First-principles data

In experiments on NiAs2 (Pnnm), the band gap is 0.05 eV (β, rammelsbergite, marcasite type, ceramic, approximate thermal gap from 400-500 K data, sintered sample, resistivity versus temperature). beta-nickel diarsenide was studied in LDA+SOC, where its calculated bandgap energy equals 0.00 eV.

Within r2SCAN meta-GGA, tetragonal SbSe3 (space group P4/mmm) (remark: without LO-TO splitting) is found to have a maximum zone-center phonon frequency (no LO-TO splitting) of 116 cm^-1.

Cd5Hg3S7Se (space group R3m) (+1.5% uniaxial strain along [0001]) was studied in PET-OMat-S (machine-learned potential), where its strain energy per atom equals 1.209 meV/atom and its uniaxial normal stress (compression negative) equals 0.969 GPa.

Within DFT (PBE), Sc2InAlN4 (space group R-3m) (+2.4% biaxial strain in the (0001) plane, other dimensions held) is found to have a me* of 0.53 m₀.